Within B3LYP-D4/C-PCM, the transition state in the aqueous oxidation of the Ge-H bond of GeH(SiH3)2-H (a cluster model of SiGe) by peracetic acid with HF (3 further explicit waters, etchant at 1 mol/L, its parts already together, one-step oxidation; at this point: Ge-O forms, H-O forms, Ge-H breaks, O-O breaks and 2 H transfers) is found to have a Ge-H bond distance (bond to the leaving group) of 1.637 Å, a magnitude of the imaginary wavenumber of 809 cm-1, an interatomic distance r(Ge-O) for the developing bond of 2.970 Å and an angle between the forming bond and the leaving-group bond of 11 degrees.
Within B3LYP-D4/C-PCM, the intermediate in the aqueous oxidation of the Ge-H bond of Ge(GeH3)F2-H (a cluster model of germanium) by peracetic acid (3 further explicit waters, etchant at 1 mol/L, multistep oxidation; at this point: adduct) is found to have a Ge-H bond distance (bond to the leaving group) of 1.536 Å, a length of the new Ge-O bond of 2.102 Å and a ∠(new ligand–central atom–leaving group) of 82 degrees.